- reaction NbH2Cp2* → NbH2(Cp)* + (Cp)* on Si-terminated NbSi2(10-12): harmonic transition-state theory on r²SCAN+rVV10//rev-vdW-DF2 (remark: the same calculation in rev-vdW-DF2 missed its lab check on barriers; a much lower path may exist; the saddle is mainly another motion than the bond's breaking) log10 of the forward rate constant in s⁻¹ (200 °C) -6.4, log10 of the forward rate constant in s⁻¹ (300 °C) -3.1, log10 of the forward rate constant in s⁻¹ (400 °C) -0.7
- decomposition of surface-bound N(CH3)2 to surface-bound CH3NCH2 and hydrogen adatom on Mo(111): harmonic transition-state theory on RPBE//rev-vdW-DF2 log10 of the forward rate constant in s⁻¹ (200 °C) 6.9, log10 of the forward rate constant in s⁻¹ (300 °C) 7.9, log10 of the forward rate constant in s⁻¹ (400 °C) 8.6, log10 of the backward rate constant in s⁻¹ (300 °C, per site at unit coverages) 4.8
- Ti–ligand bond scission in Ti(CH3CH(CH2)CH3)(CH3)Cl2* giving Ti(CH3)Cl2* + CH3CH(CH2)CH3* over Al-terminated Al3Ti(110): harmonic transition-state theory on r²SCAN+rVV10//rev-vdW-DF2 (remark: the same calculation in rev-vdW-DF2 missed its lab check on barriers) log10 of the forward rate constant in s⁻¹ (200 °C) 8.6, log10 of the forward rate constant in s⁻¹ (300 °C) 9.5, log10 of the forward rate constant in s⁻¹ (400 °C) 10.2
- decomposition of surface-bound CH3C(CH2)NH2 to surface-bound CH2C(CH2)NH2 and hydrogen adatom on Cu(111): harmonic transition-state theory on optB88-vdW//rev-vdW-DF2 (remark: the same calculation in rev-vdW-DF2 missed its lab check on barriers) log10 of the forward rate constant in s⁻¹ (200 °C) 0.7, log10 of the forward rate constant in s⁻¹ (300 °C) 2.7, log10 of the forward rate constant in s⁻¹ (400 °C) 4.1, log10 of the backward rate constant in s⁻¹ (300 °C, per site at unit coverages) 7.1, log10 of the reaction probability per collision from the gas (300 °C) -6.3
- the reaction CHNC(CH3)NC* → CNC(CH3)NC* + H* on Ru(10-15): harmonic transition-state theory on optB88-vdW//rev-vdW-DF2 (remark: the same calculation in rev-vdW-DF2 missed its lab check on barriers) log10 of the forward rate constant in s⁻¹ (200 °C) 10.3, log10 of the forward rate constant in s⁻¹ (300 °C) 11.0, log10 of the forward rate constant in s⁻¹ (400 °C) 11.5, log10 of the backward rate constant in s⁻¹ (300 °C, per site at unit coverages) 5.4
- surface decomposition of MoOCl3* to MoCl3* + O* on the Si termination of Mo3Si(110): harmonic transition-state theory on r²SCAN+rVV10//rev-vdW-DF2 (remark: the same calculation in rev-vdW-DF2 missed its lab check on barriers; the barrier may be too low, as DFT didn't follow the whole path) log10 of the forward rate constant in s⁻¹ (200 °C) 5.9, log10 of the forward rate constant in s⁻¹ (300 °C) 7.2, log10 of the forward rate constant in s⁻¹ (400 °C) 8.1, log10 of the backward rate constant in s⁻¹ (300 °C, per site at unit coverages) 5.8, log10 of the reaction probability per collision from the gas (300 °C) 0.0
- the reaction Co(CH2CHCH2)(CO)* → Co(CO)* + CH2CHCH2* on Co(0001): harmonic transition-state theory on RPBE//rev-vdW-DF2 (remark: DFT didn't follow the whole path) log10 of the forward rate constant in s⁻¹ (200 °C) 4.5, log10 of the forward rate constant in s⁻¹ (300 °C) 5.8, log10 of the forward rate constant in s⁻¹ (400 °C) 6.8, log10 of the backward rate constant in s⁻¹ (300 °C, per site at unit coverages) 8.0
- dissociation of CCC* into C2* and C* on Ni-terminated δ-Ni2Si(100) (lattice parameters b < a < c): harmonic transition-state theory on r²SCAN+rVV10//rev-vdW-DF2 (remark: the same calculation in rev-vdW-DF2 missed its lab check on barriers; the surface itself rearranges) log10 of the forward rate constant in s⁻¹ (200 °C) -1.9, log10 of the forward rate constant in s⁻¹ (300 °C) 0.7, log10 of the forward rate constant in s⁻¹ (400 °C) 2.6, log10 of the backward rate constant in s⁻¹ (300 °C, per site at unit coverages) -0.7